Computed values

Calculations on the La2Y3Pd2 (100) surface (C2/m, #12) (Y termination above LaPd) with r²SCAN yield a vacuum work function of 3.13 eV.

Calculations on the LuAgSn (11-21) surface (P-62m, #189) (AgSn termination above Lu) with r²SCAN yield a vacuum work function of 3.99 eV.

Calculations on the Sc3Fe2Si3 (001) surface (Cmcm, #63) (Sc termination above Fe) with r²SCAN yield a vacuum work function of 3.32 eV.

With r²SCAN+rVV10, we obtain for the GeSe2F5 (010) surface (C2/m, #12) (GeSe2F5 termination above GeSe2F5) a vacuum work function of 7.22 eV.

With r²SCAN+rVV10, we obtain for the TiTe4 (100) surface (P4/mcc, #124) (Te termination above Te and Ti) a vacuum work function of 4.81 eV.

With r²SCAN, we obtain for the CaCu5-type NdPt5 (10-11) surface (half a plane of Pt termination above NdPt2) a vacuum work function of 4.39 eV.

With r²SCAN, we obtain for the CaPd2Si2 (103) surface (I4/mmm, #139) (Pd termination above Si) a vacuum work function of 3.90 eV.

With r²SCAN, we obtain for the Cr3Pt (110) surface (Pm-3n, #223) (Cr termination above Pt) a vacuum work function of 3.90 eV.

Calculations on the Zr6CON (101) surface (P4_2nm, #102) (Zr termination above O, Zr, Zr and C) with r²SCAN yield a vacuum work function of 3.08 eV.

With r²SCAN, we obtain for the Sc9Mg3O2 (10-11) surface (P-3m1, #164) (Sc6O2 termination above Sc3Mg3) a vacuum work function of 3.14 eV.

With r²SCAN, we obtain for the (0001) surface of Sc3IrGa5 (P-62m) (ending in 5 Ga over Sc3Ir) a vacuum work function of 4.61 eV.

Calculations on the Ti3Rh2Pt (010) surface (Cmmm, #65) (TiRh termination above TiRh) with r²SCAN yield a vacuum work function of 4.27 eV.